First-principles data

DFT (PBE) predicts that monoclinic Ni3Ag3Sn2 (space group Pm) has a density of states within about 0.2 eV of the Fermi level of 0.484 states/eV per atom. WC predicts that rhombohedral Zr4TiN5 (space group R-3m) has a density of states within about 0.2 eV of the Fermi level of 0.357 states/eV per atom. MACE-MPA-0+D3(BJ) (machine-learned potential) gives Ba2SI2 (space group Ibam) a volume of 43.5 Å³/atom. SevenNet-l3i5 (machine-learned potential) gives rhombohedral Hf3ZrN4 (space group R-3m) (biaxial ε∥ = +3%, (10-10) plane) a volume of 12.2 Å³/atom. GFN1-xTB (tight binding) predicts that trigonal Al2GaP2As (space group P3m1) (uniaxial [11-20] strain of +1%) has an energy relative to the unstrained cell of 0.626 meV/atom and a uniaxial stress, positive in tension of 0.905 GPa. PBE+D3(BJ) predicts that monoclinic Sc4SSeTe4 (space group C2/m) has an energy of formation of -1.39 eV/atom. DFT (PBE) predicts that tetragonal BaAl2ZrO6 (space group P4/mmm) has a mean electron mass of 0.63 m_e. r2SCAN+D3(BJ)-ATM predicts that trigonal HfTaS3Se (space group P3m1) has a volume of 21.7 Å³/atom. PBEsol+U gives ilmenite-type MnTiO3 (remark: doubtful) a hole mass (harmonic mean over directions) of 2.645 m_e. PET-OMat-S (machine-learned potential) predicts that monoclinic Sn3Ge4S7 (space group C2/m) has an energy of formation of -0.29 eV/atom. SCAN predicts that rhombohedral PbSi3CGe3 (space group R3m) has a density of states within about 0.2 eV of the Fermi level of 0.149 states/eV per atom. SCAN gives hexagonal TiPt6Si6 (space group P6/mmm) (at 10 GPa) (remark: doubtful) a density of states within about 0.4 eV of the Fermi level of 0.461 states/eV per atom.